Calculated properties

formula	symmetry	case	method	result
WO3	P4/nmm	+2.25% uniaxial strain along [001]	PW91	lowest optical phonon at the zone centre (negative if imaginary) -152.7 cm⁻¹
tetragonal YAl7N8	#123	at 4.5 GPa	PET-OMAD-S (machine-learned potential)	volume 9.1 Å³ per atom
rhombohedral LiAlS2	#160	-	r2SCANh	computed smallest direct gap 2.862 eV
rhombohedral CaSc2NbO6	#155	-	r2SCAN meta-GGA	density of states within about 0.2 eV of the Fermi level 0.347 states/eV per atom